- crystalline Mo₃Al/HfSiO₄ stack, with 2 O/nm² at the interface: DFT (r2SCAN) (remark: a learned potential made the glass) metal work function after separation from the dielectric 4.741 eV, unrelaxed interfacial separation energy per unit area 1.331 J m⁻²
- Ru₃W/HfSiO₄ stack: DFT (r2SCAN) (remark: a learned potential made the glass) metal work function after separation from the dielectric 4.330 eV, unrelaxed interfacial separation energy per unit area 1.228 J m⁻²
- AgFe/HfO₂ stack: DFT (r2SCAN) (remark: a learned potential made the glass) metal work function after separation from the dielectric 4.090 eV, unrelaxed interfacial separation energy per unit area 0.516 J m⁻²
- crystalline NbW/ZrO₂ stack, with 4.5 O/nm² at the interface: DFT (r2SCAN) (remark: a learned potential made the glass) metal work function after separation from the dielectric 5.191 eV, unrelaxed interfacial separation energy per unit area 3.566 J m⁻²
- crystalline IrMo on amorphous HfSiO4 with 7 O/nm² between them: DFT (r2SCAN) (remark: a learned potential made the glass) metal work function after separation from the dielectric 5.779 eV, unrelaxed interfacial separation energy per unit area 1.475 J m⁻²
- Pd on amorphous ZrO2: DFT (r2SCAN) (remark: a learned potential made the glass) metal work function after separation from the dielectric 4.926 eV, unrelaxed interfacial separation energy per unit area 1.200 J m⁻²
- CuSi on amorphous HfO2: DFT (r2SCAN) (remark: a learned potential made the glass) metal work function after separation from the dielectric 4.585 eV, unrelaxed interfacial separation energy per unit area 1.644 J m⁻²
- largely disordered MgZn/ZrO₂ stack, with 2 O/nm² at the interface: DFT (r2SCAN) (remark: a learned potential made the glass) metal work function after separation from the dielectric 3.910 eV, unrelaxed interfacial separation energy per unit area 3.287 J m⁻²
- Mg3Ca on amorphous HfO2: DFT (r2SCAN) (remark: a learned potential made the glass) metal work function after separation from the dielectric 2.918 eV
- CuW/Al₂O₃ stack: DFT (r2SCAN) (remark: a learned potential made the glass) metal work function after separation from the dielectric 4.103 eV, unrelaxed interfacial separation energy per unit area 1.469 J m⁻²
- crystalline Nb₃WC₄/HfO₂ stack, with 4.5 O/nm² at the interface: DFT (r2SCAN) (remark: a learned potential made the glass) metal work function after separation from the dielectric 5.371 eV
- largely disordered CrZr/Al₂O₃ stack, with 7 O/nm² at the interface: DFT (r2SCAN) (remark: a learned potential made the glass) metal work function after separation from the dielectric 3.605 eV
- largely disordered LuRu/HfO₂ stack, with 2 O/nm² at the interface: DFT (r2SCAN) (remark: a learned potential made the glass) metal work function after separation from the dielectric 3.351 eV, unrelaxed interfacial separation energy per unit area 4.481 J m⁻²
- Ru₃Y/HfO₂ stack: DFT (r2SCAN) (remark: a learned potential made the glass) metal work function after separation from the dielectric 2.906 eV, unrelaxed interfacial separation energy per unit area 3.332 J m⁻²
- crystalline TaWN₂/ZrO₂ stack, with 7 O/nm² at the interface: DFT (r2SCAN) (remark: a learned potential made the glass) metal work function after separation from the dielectric 6.697 eV
- crystalline Ta₃VN₄/ZrO₂ stack, with 4.5 O/nm² at the interface: DFT (r2SCAN) (remark: a learned potential made the glass) metal work function after separation from the dielectric 6.043 eV
- crystalline Nb₃MoN₄/HfSiO₄ stack, with 7 O/nm² at the interface: DFT (r2SCAN) (remark: a learned potential made the glass) metal work function after separation from the dielectric 6.405 eV
- CrTa/ZrO₂ stack: DFT (r2SCAN) (remark: a learned potential made the glass) metal work function after separation from the dielectric 4.078 eV, unrelaxed interfacial separation energy per unit area 3.514 J m⁻²
- crystalline Zr₃AlN₄/HfO₂ stack, with 2 O/nm² at the interface: DFT (r2SCAN) (remark: a learned potential made the glass) metal work function after separation from the dielectric 4.605 eV, unrelaxed interfacial separation energy per unit area 4.368 J m⁻²
- Pt₃Bi/Al₂O₃ stack: DFT (r2SCAN) (remark: a learned potential made the glass) metal work function after separation from the dielectric 4.097 eV, unrelaxed interfacial separation energy per unit area 0.374 J m⁻²
- ReSi/Al₂O₃ stack: DFT (r2SCAN) (remark: a learned potential made the glass) metal work function after separation from the dielectric 4.733 eV, unrelaxed interfacial separation energy per unit area 1.358 J m⁻²
- Fe3Ni on amorphous Al2O3: DFT (r2SCAN) (remark: a learned potential made the glass) metal work function after separation from the dielectric 4.180 eV, unrelaxed interfacial separation energy per unit area 1.661 J m⁻²
- AlPt/Al₂O₃ stack: DFT (r2SCAN) (remark: a learned potential made the glass) metal work function after separation from the dielectric 4.428 eV, unrelaxed interfacial separation energy per unit area 1.779 J m⁻²
- crystalline Hf₃WC₄/ZrO₂ stack: DFT (r2SCAN) (remark: a learned potential made the glass) metal work function after separation from the dielectric 3.205 eV, unrelaxed interfacial separation energy per unit area 2.331 J m⁻²
- Sr₃W/ZrO₂ stack: DFT (r2SCAN) (remark: a learned potential made the glass) metal work function after separation from the dielectric 2.690 eV
- Mo₃Co/Al₂O₃ stack: DFT (r2SCAN) (remark: a learned potential made the glass) metal work function after separation from the dielectric 4.019 eV, unrelaxed interfacial separation energy per unit area 2.388 J m⁻²
- PdV/ZrO₂ stack: DFT (r2SCAN) (remark: a learned potential made the glass) metal work function after separation from the dielectric 4.240 eV, unrelaxed interfacial separation energy per unit area 2.117 J m⁻²
- Co3Fe on amorphous HfO2: DFT (r2SCAN) (remark: a learned potential made the glass) metal work function after separation from the dielectric 4.304 eV, unrelaxed interfacial separation energy per unit area 2.044 J m⁻²
- AgSr on amorphous Al2O3: DFT (r2SCAN) (remark: a learned potential made the glass) metal work function after separation from the dielectric 2.527 eV, unrelaxed interfacial separation energy per unit area 1.928 J m⁻²
- La₃Cd/ZrO₂ stack: DFT (r2SCAN) (remark: a learned potential made the glass) metal work function after separation from the dielectric 2.751 eV
- crystalline Ta₃ScN₄/Al₂O₃ stack, with 7 O/nm² at the interface: DFT (r2SCAN) (remark: a learned potential made the glass) metal work function after separation from the dielectric 4.754 eV
- IrNi/HfO₂ stack: DFT (r2SCAN) (remark: a learned potential made the glass) metal work function after separation from the dielectric 4.630 eV, unrelaxed interfacial separation energy per unit area 2.069 J m⁻²